Calculated properties

We ran DFT-r2SCAN on Li2InSn [Pmmn] and found that its mean Bader basin volume (Li) is 3.9 Å³, its mean Bader basin volume (In) is 32.9 Å³ and its mean Bader basin volume (Sn) is 39.3 Å³.
We ran DFT-r2SCAN on monoclinic Hf2N4TiZr [P2/m, monoclinic] and found that its mean Bader basin volume (Hf) is 10.7 Å³, its mean Bader basin volume (Zr) is 11.2 Å³, its mean Bader basin volume (Ti) is 8.8 Å³ and its mean Bader basin volume (N) is 12.2 Å³.
We ran DFT-r2SCAN on orthorhombic Ga3Mg13 [Amm2, orthorhombic] and found that its mean Bader basin volume (Mg) is 15.5 Å³ and its mean Bader basin volume (Ga) is 46.6 Å³.
We ran DFT-r2SCAN on monoclinic ordered Mg0.5Zn2.5Au2 [C2/m, monoclinic] and found that its mean Bader basin volume (Mg) is 5.7 Å³, its mean Bader basin volume (Au) is 22.4 Å³ and its mean Bader basin volume (Zn) is 12.9 Å³.
When LaZnInSe3 [P21/m] is calculated with r2SCAN+rVV10, the mean Bader basin volume (La) is 21.9 Å³, the mean Bader basin volume (Zn) is 13.9 Å³, the mean Bader basin volume (In) is 30.4 Å³ and the mean Bader basin volume (Se) is 32.0 Å³.
We ran r2SCAN+rVV10 on monoclinic C2H8N8O6Sr [C2/c, monoclinic] and found that its mean Bader basin volume (Sr) is 16.4 Å³, its mean Bader basin volume (C) is 7.8 Å³, its mean Bader basin volume (O) is 17.3 Å³, its mean Bader basin volume (N) is 11.6 Å³ and its mean Bader basin volume (H) is 2.0 Å³.
When orthorhombic Fe6In6Y [Immm, orthorhombic] is calculated with DFT-r2SCAN, the mean Bader basin volume (Y) is 15.9 Å³, the mean Bader basin volume (Fe) is 14.5 Å³ and the mean Bader basin volume (In) is 20.9 Å³.
We ran DFT-r2SCAN on monoclinic AlAu6Ti [C2/m, monoclinic] and found that its mean Bader basin volume (Ti) is 10.1 Å³, its mean Bader basin volume (Au) is 19.4 Å³ and its mean Bader basin volume (Al) is 7.9 Å³.
We ran DFT-r2SCAN on orthorhombic Ag6Mg5Pd [Immm, orthorhombic] and found that its mean Bader basin volume (Mg) is 6.2 Å³, its mean Bader basin volume (Pd) is 21.7 Å³ and its mean Bader basin volume (Ag) is 26.2 Å³.
We ran DFT-r2SCAN on tetragonal PtRu4V5 [P4/mmm, tetragonal] and found that its mean Bader basin volume (V) is 9.6 Å³, its mean Bader basin volume (Ru) is 17.4 Å³ and its mean Bader basin volume (Pt) is 20.5 Å³.
We ran DFT-r2SCAN on rhombohedral Al6Ge4La2Pt [R-3m, rhombohedral] and found that its mean Bader basin volume (La) is 23.4 Å³, its mean Bader basin volume (Pt) is 40.2 Å³, its mean Bader basin volume (Al) is 8.6 Å³ and its mean Bader basin volume (Ge) is 34.4 Å³.
When orthorhombic IrSiTi [Pnma, orthorhombic] is calculated with DFT-r2SCAN, the mean Bader basin volume (Ti) is 9.8 Å³, the mean Bader basin volume (Ir) is 22.0 Å³ and the mean Bader basin volume (Si) is 11.5 Å³.
When monoclinic C4H12O3P2 [C2/c, monoclinic] is calculated with r2SCAN+rVV10, the mean Bader basin volume (C) is 13.0 Å³, the mean Bader basin volume (H) is 6.2 Å³, the mean Bader basin volume (P) is 4.2 Å³ and the mean Bader basin volume (O) is 17.8 Å³.
We ran r2SCAN+rVV10 on RbBaUSe4 [I4mm] and found that its mean Bader basin volume (Rb) is 29.3 Å³, its mean Bader basin volume (Ba) is 31.2 Å³, its mean Bader basin volume (U) is 19.0 Å³ and its mean Bader basin volume (Se) is 40.2 Å³.
When CsEuAg2Te4 [P4mm] is calculated with r2SCAN+rVV10, the mean Bader basin volume (Cs) is 37.9 Å³, the mean Bader basin volume (Ag) is 21.1 Å³, the mean Bader basin volume (Eu) is 20.6 Å³ and the mean Bader basin volume (Te) is 36.9 Å³.
We ran r2SCAN+rVV10 on monoclinic C14H18BrNO4S [P21, monoclinic] and found that its mean Bader basin volume (C) is 9.2 Å³, its mean Bader basin volume (H) is 6.6 Å³, its mean Bader basin volume (O) is 17.1 Å³, its mean Bader basin volume (N) is 10.9 Å³, its mean Bader basin volume (S) is 5.6 Å³ and its mean Bader basin volume (Br) is 36.0 Å³.
We ran DFT-r2SCAN on cubic Ba2O6OsSm [Fm-3m, cubic] and found that its mean Bader basin volume (Ba) is 23.2 Å³, its mean Bader basin volume (Sm) is 14.4 Å³, its mean Bader basin volume (Os) is 10.5 Å³ and its mean Bader basin volume (O) is 13.5 Å³.
We ran DFT-r2SCAN on orthorhombic Ge2Nd3Ru2 [Pbcm, orthorhombic] and found that its mean Bader basin volume (Nd) is 21.0 Å³, its mean Bader basin volume (Ru) is 22.7 Å³ and its mean Bader basin volume (Ge) is 23.4 Å³.
When orthorhombic PtTa2 [Fmmm, orthorhombic] is calculated with DFT-r2SCAN, the mean Bader basin volume (Ta) is 15.7 Å³ and the mean Bader basin volume (Pt) is 19.1 Å³.
When trigonal BaP2Pt2Y [P-3m1, trigonal] is calculated with DFT-r2SCAN, the mean Bader basin volume (Ba) is 25.4 Å³, the mean Bader basin volume (Y) is 14.3 Å³, the mean Bader basin volume (Pt) is 24.3 Å³ and the mean Bader basin volume (P) is 20.5 Å³.
We ran r2SCAN+U on monoclinic Mo2O9Sr3Ti [C2, monoclinic] and found that its mean Bader basin volume (Sr) is 16.1 Å³, its mean Bader basin volume (Ti) is 6.7 Å³, its mean Bader basin volume (Mo) is 9.9 Å³ and its mean Bader basin volume (O) is 12.7 Å³.
We ran DFT-r2SCAN on monoclinic KO8Ru2 [C2/m, monoclinic] and found that its mean Bader basin volume (K) is 20.0 Å³, its mean Bader basin volume (Ru) is 11.3 Å³ and its mean Bader basin volume (O) is 17.5 Å³.
When TlAgSnBr6 [P-31c] is calculated with r2SCAN+rVV10, the mean Bader basin volume (Tl) is 32.2 Å³, the mean Bader basin volume (Ag) is 20.2 Å³, the mean Bader basin volume (Sn) is 14.9 Å³ and the mean Bader basin volume (Br) is 37.8 Å³.
When orthorhombic SiZr5 [Cmmm, orthorhombic] is calculated with DFT-r2SCAN, the mean Bader basin volume (Zr) is 20.4 Å³ and the mean Bader basin volume (Si) is 24.7 Å³.